Simulation summary

r²SCAN predicts that UGe3 (space group Pm-3m) has a density of states within about 0.2 eV of the Fermi level of 0.840 states/eV per atom and a mean Fermi velocity of 3.401 10⁵ m/s.
r²SCAN predicts that a (001) slab of SrAuP (space group P2$_{1}$3, No. 198) (9.8 Å slab) has an ionization potential of 3.8 eV.